Computed values

YGa₆ on top of β-Ga₂O₃(001)
functional: r2SCAN with HSE06 band edges
remark: this method failed its lab check
electron Schottky barrier: -0.06 eV
hole Schottky barrier: 4.24 eV

dihafnium silicide on top of Ga₂AsP(110)
functional: r2SCAN with HSE06 band edges
remark: this method failed its lab check
electron Schottky barrier: 0.76 eV
hole Schottky barrier: 1.05 eV

Zr₂Pd on top of silicon(110)
functional: r2SCAN with HSE06 band edges
remark: this method failed its lab check
electron Schottky barrier: 0.39 eV
hole Schottky barrier: 0.72 eV

silicon nitride (0001) (α-silicon nitride structure)–silver(111) interface
functional: r2SCAN+rVV10 with HSE06 band edges
electron Schottky barrier: 4.11 eV